Calculated properties

Within PBEsol, ordered Cd$_{0.625}$Zn$_{0.375}$S$_{0.375}$Se$_{0.625}$ (P3m1) is found to have an energy of formation of -0.59 eV/atom.

Magnesium at the zinc position (MgZn) (site 1 of 3) in TiNi$_{3}$Zn$_{2}$ (P$\bar{3}$m1) (1-in-12 replacement) was studied in r²SCAN, where its lattice constant a equals 4.103 Å, its lattice constant c equals 10.01 Å, its mean distance from the doped site to its 8 nearest neighbours equals 2.543 Å and its change in volume per atom equals 0.924 %.

Within r²SCAN+SOC, neutral interstitial magnesium (Mg$_\text{i}$) in Mg$_{4}$CuGa (C2/c) (24 atoms per supercell, pure elements as reference) (remark: doubtful: it includes the strain energy of another functional's geometry) is found to have a defect formation energy of 0.97 eV.

Within HSE06, the neutral niobium vacancy (VNb) in NbAlC (P4/nmm) (48 atoms per supercell, pure elements as reference) (remark: doubtful: it includes the strain energy of another functional's geometry) is found to have a defect formation energy of 3.76 eV.

Pd$_{4}$Ag$_{2}$Hg (Immm) was studied in SevenNet-l3i5 (machine-learned potential), where its energy of formation equals -0.10 eV/atom.

Within PBEsol, cobalt at the manganese position (CoMn) (site 2 of 2) in CaMn$_{2}$SnO$_{6}$ (R3) (1-in-8 replacement) (remark: doubtful: two programs disagree under PBEsol) is found to have a substitution energy of 1.72 eV.

Within r²SCAN, HfZr2Co3 (P-3m1) (remark: doubtful) is found to have an elastic constant C44 of 74.54 GPa, a largest spin moment on one atom of 1.462 μB, a Poisson's ratio (Hill average) of 0.277, a longitudinal speed of sound in a polycrystal of 5.086 km/s, a transverse speed of sound in a polycrystal of 2.825 km/s and an elastic Debye temperature of 369.3 K.

Within PBEsol, a (110) film of Mn4FePtNi4 (about 9 Å thick (on the ordered crystal's own axes), with Co for the outermost Mn) is found to have a mean distance to the nearest neighbour of 2.412 Å, a height between the outermost atoms of 7.851 Å and a distance from a replaced site to the nearest atom of the rest of the film of 2.332 Å.

Cobalt at the copper position (CoCu) in Ta$_{4}$CuGa (I422) (1-in-4 replacement) was studied in PBEsol, where its density of states within about 0.4 eV of the Fermi level equals 0.763 states/eV per atom.

Within WC, Au substituting for Cd in TlCdZrF7 (Cmcm) (1 in 4) is found to have a net spin moment of the cell of 1 μB and a largest spin moment on one atom of 0.615 μB.

Within r²SCAN+rVV10, the neutral boron vacancy (VB) in Ni$_{7}$B$_{3}$ (P6$_{3}$mc) (40-atom supercell, Ni-rich conditions) is found to have a defect formation energy of 0.50 eV.

Within PBEsol, the (010) surface plane of NaSO$_{2}$Br (P2$_{1}$/m) (8.2 Å thick) is found to have an electron affinity of 5.00 eV.

Scandium at the strontium position (ScSr) (7-fold site) in Sr$_{4}$HgPb$_{2}$ (R$\bar{3}$m) (1-in-16 replacement) was studied in MS-B86bl (remark: doubtful: the moment doesn't fit the electron count, so bands are partly filled on this k-mesh), where its net spin moment of the cell equals 0.557 μB and its largest spin moment on one atom equals 0.079 μB.

Nickel at the palladium position (NiPd) (site 4 of 4) in YPd$_{9}$In$_{2}$ (P4/mmm) (1-in-18 replacement) was studied in SOGGA (remark: doubtful: it includes the strain energy of another functional's geometry), where its substitution energy equals 0.80 eV.

Neutral interstitial nitrogen (N$_\text{i}$) in CaY$_{2}$SnN (P4/mmm) (30 atoms per supercell, pure elements as reference) was studied in SevenNet-0 (machine-learned potential), where its defect formation energy equals -1.50 eV.

WRh$_{2}$Co (Ama2) was studied in PBEsol, where its lattice constant a equals 4.251 Å, its lattice constant b equals 9.232 Å, its lattice constant c equals 5.332 Å, its density equals 14.24 g/cm³, its mean distance to the nearest neighbour equals 2.586 Å and its shortest distance between two atoms equals 2.573 Å.

Li3PrSb2 (No. 164) was studied in HSE03, where its computed band gap equals 0.00 eV.

Within vdW-DF3-opt1, ordered PbSe$_{0.375}$Te$_{0.5}$S$_{0.125}$ (Pm) is found to have a computed band gap of 0.46 eV.

Within PET-OMat-S (machine-learned potential), the (101) surface of BaPbCl4 (P4/mmm) (4.1 Å film) is found to have a surface energy of 0.16 J/m2.

Within HSE06, beryllium at the magnesium position (BeMg) (site 2 of 2) in ordered Mg$_{0.25}$Cd$_{0.375}$Zn$_{0.375}$S (Pm) (1-in-4 replacement) (remark: doubtful: it includes the strain energy of another functional's geometry) is found to have a substitution energy of 1.26 eV.

A 2D form of Ta$_{2}$CSeTe (P3m1) (1 monolayer) was studied in HSE06+D3(BJ), where its density of states within about 0.2 eV of the Fermi level equals 0.173 states/eV per atom.

SnPbHgO$_{2}$Cl$_{2}$ (Cm) was studied in MACE-MPA-0 (machine-learned potential), where its volume equals 22.8 Å³/atom.

Ba$_{2}$NiCu (R3m) was studied in LDA, where its density of states within about 0.4 eV of the Fermi level equals 0.851 states/eV per atom.

Chromium at the silver position (CrAg) in AgBC$_{4}$N$_{4}$ (P$\bar{4}$3m) (1-in-4 replacement) was studied in r²SCAN (remark: doubtful), where its largest spin moment on one atom equals 3.393 μB.